{"formula": "gaseous AlBr3(PMe3)", "case": "name: tribromo(trimethylphosphine)aluminium", "xc": "CCSD(T)//ωB97X-D3(BJ)", "remark": "not checked against measurements", "first vertical ionization energy [eV]": 9.78, "IE_ad [eV]": 9.16, "AEA [eV]": 0.14, "anion vertical electron detachment energy (VEDE) [eV]": 1.62}